The point defect Mg(B) in h-BN (No. 194) (at the measured lattice, charge 0, spin 1/2, about C1 symmetry, nucleus: B with 3 N at 1.42 to 1.45 Å, 1.42 Å from the atom with the most spin) was studied in HSE06 (remark: in a test radical the isotropic part was over 25% off the all-electron value), where its isotropic hyperfine parameter a for ¹¹B equals -14.9 MHz and its ¹¹B anisotropic hyperfine constant b (A∥ = a + 2b) equals 4.39 MHz.